Calculated properties

Crystal & Space group & System & Functional & Remark & Result \\
\hline
beta-N4Si3 & - & point defect Cd_Si, charge -1, spin 1/2, about Cs symmetry, nucleus: N with 2 Si at 1.73 Å and 1 Cd at 2.14 Å, with the most spin & HSE06 & - & ¹⁴N isotropic hyperfine coupling constant 26.3 MHz; dipolar hyperfine coupling T of ¹⁴N (A∥ = A_iso + 2T) 36.3 MHz; CQ(¹⁴N) 4.80 MHz; EFG asymmetry (Vxx − Vyy)/Vzz 0.61; atomic spin population (Voronoi partitioning) 0.750 electrons; s-orbital spin population in the atom's PAW sphere 0.019 electrons \\
HfO4Zr & Pc, no. 7 & N_O–Mg_Hf pair, polar orthorhombic phase, Hf and Zr in alternate (001) planes, charge +2, spin 1/2, on the O site with 2 Hf and 1 Zr at a mean 2.11 Å, about C1 symmetry, nucleus: O with 1 N at 1.36 Å, 2 Zr at 2.25 to 2.40 Å and 1 Mg at 2.33 Å, 1.36 Å from the atom with the most spin & HSE06 & - & isotropic hyperfine interaction with the oxygen-17 nucleus -17.8 MHz; uniaxial hyperfine constant b of the oxygen-17 nucleus (A∥ = a + 2b) -24.2 MHz; quadrupolar coupling constant χ of oxygen-17 -12.7 MHz; EFG asymmetry (Vxx − Vyy)/Vzz 0.44; atomic spin population (Voronoi partitioning) 0.127 electrons; s-orbital spin population in the atom's PAW sphere 0.003 electrons \\
otherwise H-covered Si(001)-2×1 & - & band of the antisymmetric deformation of SiH3 bonded to Ge (2 modes per cell) at the reacting site after the step SiH3CH3(g) → SiH3* + CH3* (at the two atoms of one dimer (bare Si and bare Ge)), 2.4 nm² cell & r²SCAN+rVV10 & not checked against measurements; the product may have lower forms & integrated IR absorption intensity per cell, polarised along the surface normal 2.6 km/mol \\
near-interfacial O_i defect in an a-HfO2/a-SiO2 stack & - & site 1.0 Å deep on the a-HfO2 side of interface 2, coordination 2 Hf + 1 O for q = +2, 2 Hf + 1 Si for q = -2 & TASK & one site in one model; shallow levels aren't counted; the defect moves or rebonds away from this site & most stable defect charge state with the Fermi energy at the amorphous HfO2 valence-band edge 2 e; stable charge q with the Fermi energy at the amorphous HfO2 conduction-band edge -2 e \\
Ru & P63/mmc, no. 194 & atomic silicon adsorbed on the (0001) surface, unreconstructed vicinal (01-19), close-packed A step (square microfacet), alternating A/B steps, avg. terrace width 10.5 Å, Si site: fcc (mid-terrace), coordination: 3 Ru (terrace), 1 Si/8.1 Å of step & PBEsol & - & perpendicular distance d⊥ above the bulk-terminated terrace 1.76 Å; closest Si-Ru contact 2.37 Å \\
monoclinic HfO2 & P21/c & Nb on Hf's site next to interstitial F, in its lowest form at each charge & DD-r²SCAN & the supercell may bias an open shell's anisotropy; not checked against measurements & P_min (q = +1, EF at VBM), lowest principal value of the elastic dipole tensor Pij (P > 0 for expansion) -8.7 eV; median eigenvalue of Pij for q = +1 and EF = Ev (positive = lattice expansion) -3.6 eV; maximum principal elastic dipole, charge +1, EF − E_VBM = 0 (positive for expansion) 2.7 eV \\
dissociation of adsorbed MoCl4 into adsorbed MoCl3 and adsorbed Cl on the Si-terminated (110) surface of Mo3Si precovered with 7.4 Cl per nm² & - & 1.35 nm² surface supercell & harmonic transition-state theory on RPBE//rev-vdW-DF2 & the layer rearranges into a higher form than its reference, and a lower one may exist; any barrier to entering the layer is left out; may be too fast, as any rise to the separated fragments isn't counted & log10 of the reactive uptake coefficient at 300 °C, excluding site blocking by the layer -29.8 \\
cubic InP & F-43m, no. 216 & point defect P_i, overall spin moment 0 μB when the defect charge is +1, 1 μB when it is 0 & HSE06 & - & mass-weighted displacement ΔQ between charge states +1 and 0 15.53 amu^½ Å; maximum ionic displacement between the +1 and 0 charge states 1.27 Å \\
conversion of adsorbed C2H4 and adsorbed oxygen into adsorbed CH2CH and adsorbed OH on Rh(100) & - & - & optB88-vdW//rev-vdW-DF2 & not checked against measurements & reaction energy at infinite separation of the adsorbed species -0.13 eV \\
O4SiZr & I41/amd, no. 141 & Vac_O–Vac_O pair, charge -1, spin 1/2, about C2 symmetry, nucleus: Si with 3 O at 1.68 to 1.69 Å, 3.32 Å from the atom with the most spin, mean of 2 alike & DD-PBE0 on HSE06 geometries & this charge is never the stable one & atomic spin population (Voronoi partitioning) 0.010 electrons \\
4H-CSi & P63mc, no. 186 & point defect Al_C, 4H polytype, Al on the hexagonal C site and relaxed off it, resembling an interstitial next to a vacancy, q = +3, 2 unpaired electrons, carrier scattering excluded, 1e20 defects/cm³, averaged over directions & HSE06 (partly with r²SCAN force constants) + T-matrix and Boltzmann transport & the same calculation in r2SCAN missed its lab check on dopants that give free carriers; leaves out scattering by the defect's spin or reorientation; from a small supercell, whose images affect the defect strongly & lattice thermal conductivity κL at 300 K in the mass-only approximation for defect scattering 408 W/(m K) \\
baddeleyite (O2Zr) & - & N_O–Al_Zr pair, lowest-energy configuration for each charge state & r2SCAN & not checked against measurements & ε(3+/2+) − Ev 0.94 eV; rate of change with pressure of ET − EV for the (+3/+2) level -12 meV/GPa; pressure derivative of the (+3/+2) level depth below the conduction-band minimum 13 meV/GPa \\
(100) facet of HfF4 & - & ligand transfer F* + In(CH3)3 → CH3* + InF(CH3)2, which hands CH3 to a top Hf atom (originally bonded to 6 F), surface unit cell of 1.52 nm² & rev-vdW-DF2//r²SCAN+rVV10 & not checked against measurements & reactant adsorption energy before reaction (negative means binding) -0.77 eV; reaction energy from the separated reactants to the separated products 0.96 eV; reaction energy to the adsorbed products, referenced to the separated reactants, excluding desorption -0.79 eV; desorption energy of the volatile product 1.76 eV \\
GaP (F-43m) with a substitutional selenium concentration of 1.5×10²¹ cm⁻³ (6.25% of the phosphorus sublattice) & - & regularly spaced neutral dopants, constrained to the pristine r2SCAN cell, no SO coupling & HSE06 on r²SCAN geometries & not checked against measurements & doping-induced valence band edge shift (aligned at the host cores) -0.112 eV; spectral weight retained by the valence band edge 98 %; atom-projected weight of Se at the valence band edge EV 3.6 %; energy shift of the bottom of the conduction band on doping, with the cores of the host atoms lined up -0.183 eV; unfolded weight at the conduction band edge Ec 76 %; fraction of the conduction band edge state on selenium 5.5 % \\
bare tetragonal SrTiO3(001), TiO2-ended & - & ordered monolayer of the phosphonic acid C6H7O3P (R-PO(OH)2 → RPO3H* + H*, R = phenyl, H* on a surface anion), surface density 3.3 molecules per nm², 1 in each cell & rev-vdW-DF2 & this kind of calculation missed its lab check; such changes were mostly too negative & vacuum level shift ΔE_vac on coating, excluding band bending -1.12 eV \\
a-Hf2Si2O5N2 & - & reaction Hf-N + H2 → Hf-H + H-N of one molecule with one Hf-N bond, mean of representative bonds, n = 3 & r²SCAN+rVV10 & this method missed its lab check on reaction energies; a learned potential made the glass; the search is unsure in glasses with a metal; at some sites the attacked bond doesn't fully break; the product is barely a minimum; at some sites the search may have missed a lower form; at some sites it includes a lasting rearrangement of the glass & energy of the product minus that of the free molecule plus the empty glass 1.69 eV \\
scission of surface-bound CH3C(C)CH into surface-bound CH3CCH and a carbon adatom on the Al/Ru termination of RuAl(110) & - & - & optB88-vdW//rev-vdW-DF2 & not checked against measurements & reaction energy at infinite separation of the adsorbed species -0.58 eV \\
2×1-reconstructed, hydrogen-passivated silicon (001) surface under −3.0% epitaxial strain & - & neutral In atom on Si's site, 2.22 nm² surface cell & r²SCAN+rVV10 & this method missed its lab check & energy to move the atom from the ninth to the sixth atomic layer, negative if favourable -0.01 eV; segregation energy from the ninth atomic layer to the top atomic layer, with that site's H gone to the gas as ½ H2 (negative if favourable) -0.52 eV \\
bare Au(111) & - & ordered monolayer of the sulfonic acid C8H18O3S (R-SO3H → RSO3* + ½ H2, R = octyl), 3.92 molecules per nm², 2 per cell & rev-vdW-DF2 & this kind of calculation missed its lab check; such changes were mostly too negative; without the herringbone reconstruction & work function difference (coated minus uncoated) -0.22 eV \\
β-Ga2O3 & - & point defect Rh_Ga, charge +2, spin 1, on the Ga site with 6 O at a mean 2.00 Å, about Cs symmetry, nucleus: O with 1 Rh at 1.91 Å and 2 Ga at 1.91 Å, 1.91 Å from the atom with the most spin & r²SCAN on HSE06 geometries & the sign means little, as η is near 1 & quadrupolar coupling constant χ of oxygen-17 4.75 MHz \\
amorphous In-Ga oxide (In:Ga = 2:1) & - & O atom (bonded to 3 In and 1 Ga at 1.86 to 2.50 Å), defect-free, quenched sample 4 & HSE06 on r²SCAN geometries & such values missed their lab check; a learned potential made the glass & ¹⁷O QCC (C_Q) -3.34 MHz \\
MgZnO2 (Pmc2₁) with Sn replacing 3.12% of the Mg atoms, a dopant density of 6.6×10²⁰ cm⁻³ & - & ordered alloy phase, periodic dopants in the neutral charge state, undoped r2SCAN lattice vectors, spin-orbit effects omitted & LAK on r²SCAN geometries & not checked against measurements & theoretical average energy of the next-to-lowest dopant band within the band gap, referenced to the valence-band maximum 1.63 eV; theoretical E_min − E_VBM of the second-lowest impurity band in the gap 1.54 eV; theoretical E_top(second-lowest impurity band, in gap) − E_VBM 1.65 eV; occupation fraction of the 2nd-lowest gap-state impurity band 100 %; second-lowest in-gap impurity-band weight on Sn 30 %; Sn neighbor projection of the second-lowest in-gap impurity band 52 % \\
MoCl5 on Mo(110) with 10.7 preadsorbed CO per nm² & - & 1.12 nm² surface supercell & r²SCAN+rVV10//rev-vdW-DF2 & the same calculation in rev-vdW-DF2 missed its lab check on clean surfaces; an adsorbed state may be short-lived; only a state on top of the layer, and a chemisorbed one may have been missed; it may split as it lands & ΔE_ads (negative for stable adsorption) -0.37 eV \\
SiH3-SiH3/HF2⁻ etch reaction (silicon cluster model, Si-Si bond breaking, aqueous) & - & 4 extra explicit H2O, [etchant] = 1 M, associative pathway & LC-ωPBE-D3(BJ)/SMD//B3LYP-D4 & this method missed its lab check; the change with temperature is unreliable & log10 of the pseudo-first-order Eyring rate constant per bond in s⁻¹ at 80 °C and 1 mol/L etchant -4.8 \\